Computed values

crystal	system	method	remark	(+4/+2) charge transition level above the a-In2O3 VBM [eV]
Ti_In + H near the interface of amorphous HfO2 on amorphous In2O3	distance from interface 1 into the amorphous In2O3: 3.0 Å	TASK	one site in one model; the glass itself may hold the carrier; the same calculation in HSE06 missed its lab check	0.44